DFT results

| Compound | Space group | System | Method | Calculated band gap [eV] |
|---|---|---|---|---|
| Sr2Ca2Ru4SiGe3 | I4mm, #107 | under biaxial strain of +2.4% in the (001) plane, other dimensions fixed | MS-B86bl | 0.00 |
| cadmium antimonide (Cd3Sb2) | P-3m1, #164 | - | DFT-HSE06 | 0.00 |